Y2TaNbO8 (P-1); MACE-MPA-0 (machine-learned potential) (remark: doubtful: the cell and its end members may not have kept one structure); ΔH_mix relative to YNbO4 (P21/c) and YTaO4 (P21/c) -0.253 meV atom⁻¹